Calculated properties

## monoclinic AgCuGa2Te2Se2 (C2, no. 5)
the study of doping limits (r2SCAN+rVV10, against HSE06's band edges) results
n-type doping limit below the conduction-band bottom: 0.57 eV
p-type doping limit above the valence-band top: -0.10 eV

## orthorhombic CaTiO3 (Pnma, no. 62)
the study of doping limits (r2SCAN, against HSE06's band edges) results
n-type doping limit below the conduction-band bottom: -1.00 eV
p-type doping limit above the valence-band top: 1.29 eV